Compound, Space group, Case, Method, Remark, Result
amorphous In-Ga-O with In:Ga = 2:1, -, "O atom (bonded to 1 In and 2 Ga; 2.69 Å from the defect) at interstitial H (charge -1; as a hydroxyl; nearest metals Ga at 2.4 Å, In at 2.5 Å, Ga at 2.6 Å, In at 2.6 Å and In at 2.7 Å)", HSE06 on r2SCAN geometries, "such values missed their lab check; a learned potential made the glass; metals trap two of the electrons, and in HSE06 such forms are almost never as stable as charge +1", quadrupole coupling C_Q of ¹⁷O 4.92 MHz
CH2C(O)CHC(CH2)O* + O* → CH2C(O)CHC(CH)O* + OH* step on the (0001) surface of Ru, -, -, optB88-vdW//rev-vdW-DF2, the same calculation in rev-vdW-DF2 missed its lab check, activation barrier from the separately adsorbed reactants 2.03 eV
Si2N2O, Cmc21, "C on N's site next to a vacancy of O, charge 0, spin 1/2, about C1 symmetry, nucleus: Si with 2 N at 1.76 to 1.77 Å and 1 C at 1.84 Å, 1.84 Å from the atom with the most spin", DFT-HSE06, the isotropic part lacks core polarization, isotropic ²⁹Si hyperfine coupling a 39.2 MHz; axial ²⁹Si hyperfine coupling b (A∥ = a + 2b) 0.88 MHz
gaseous BH2(SiMe3), -, -, PBE0-D3(BJ), -, B-H distance (centre to ligand) 1.199 Å; B-Si distance (centre to ligand) 2.014 Å; intrinsic atomic orbital charge on the central B -0.24 e; Bader charge on the central B 0.64 e
wurtzite GaN with Mg on 25% of the cation sites and Sn on 25% of the cation sites, -, "stress-free, one quasi-random Ga24Mg12Sn12N48 cell", DFT-PBEsol, "the same calculation in r2SCAN+rVV10 missed its lab check; the gap is narrow, which makes responses unsure", optical permittivity perpendicular to c 6.73; optical permittivity along c 7.11
amorphous In-Zn-O with In:Zn = 1:5, -, "O atom (bonded to 4 Zn; 3.28 Å from the defect) at an O vacancy holding one H (charge +1; as H on metal; the missing O was bonded to 1 In and 4 Zn; nearest metals Zn at 1.8 Å, Zn at 2.2 Å, In at 2.2 Å, Zn at 2.6 Å and Zn at 2.7 Å)", DFT-r2SCAN, such values missed their lab check; a learned potential made the glass, quadrupole coupling C_Q of ¹⁷O -2.45 MHz; field-gradient asymmetry η 0.48
a-GeS2, -, "one H2 molecule, at one cell's bottleneck, in a ring of 9 Ge and 8 S atoms, centred 2.37 Å from the nearest atom of the undisturbed glass, closest contact H to S 2.49 Å", rev-vdW-DF2 on r2SCAN+rVV10 geometries, "not checked against measurements; a learned potential made the glass; the top is approximate, as no saddle converged", "barrier to permeation (highest point of the easiest path through the glass, relative to the free gas) 0.26 eV; barrier to diffusion (highest point of the easiest path through the glass, relative to the lowest site) 0.38 eV"
α-Al2O3, R-3c, "Ag on Al's site, in its lowest form at each charge", DFT-HSE06, the supercell may bias an open shell's anisotropy; not checked against measurements, "change in formation energy at a hydrostatic volume change of -1.5% (charge -1, Fermi level at the valence band top) 286 meV; change in formation energy at a hydrostatic volume change of +1.5% (charge -1, Fermi level at the valence band top) -280 meV; change in formation energy at -2% biaxial strain in the (001) plane (charge -1, Fermi level at the valence band top) 594 meV; change in formation energy at +2% biaxial strain in the (001) plane (charge -1, Fermi level at the valence band top) -800 meV; change in formation energy at -1% strain under uniaxial stress along [100] in the most favourable orientation (charge -1, Fermi level at the valence band top) 72 meV; change in formation energy at +1% strain under uniaxial stress along [100] in the most favourable orientation (charge -1, Fermi level at the valence band top) -174 meV"